When the gas-phase reaction GaH2Br → GaHBr + H is calculated with a collision-limit estimate on PBE0-D3(BJ) (remark: not checked against measurements), the log₁₀ of the upper-bound high-pressure-limit rate coefficient in s⁻¹ at 200 °C is -17.4, the log₁₀ of the upper-bound high-pressure-limit rate coefficient in s⁻¹ at 300 °C is -11.4 and the log₁₀ of the upper-bound high-pressure-limit rate coefficient in s⁻¹ at 400 °C is -7.2.